Computed values

DFT (PBEsol) run on Ce2Cu3Zn [Cm] finished: shortest distance between two atoms = 2.487 Å
DFT (PBE) run on Cd3ZnTe2Se2 [Cmm2] finished: energy of formation = -0.53 eV per atom